First-principles data

Q: What does r2SCAN ΔSCF on r2SCAN+rVV10 geometries give for a Br atom (bonded to Ti, and to Al of the surface; Br-Ti 2.77 Å, Br-surface Al 2.39 Å; one of 2 alike) of intact adsorbed TiBr4 on clean α-Al2O3(0001) (coverage 0.73 × 10¹⁴ cm⁻²) (remark: its lab check passed, but had no case like this; partly dissociated, with a bond stretched by over 18%)?
A: The Br 3d5/2 core ionization energy (relative to the vacuum level of the surface with no adsorbate, calibrated using one experimental peak) is 74.35 eV.

Q: What does HSE06 ΔSCF on r2SCAN+rVV10 geometries give for a Br atom (bonded to 2 Hf of the surface) of reacted Br2 (split into Br (on Hf) and Br (on O)) on bare monoclinic HfO2(-111) (coverage 0.76 per nm²) (remark: its lab check passed, but had no case like this; other products may be lower)?
A: The Br 3d5/2 core ionization energy (relative to the vacuum level of the surface with no adsorbate, calibrated using one experimental peak) is 73.71 eV.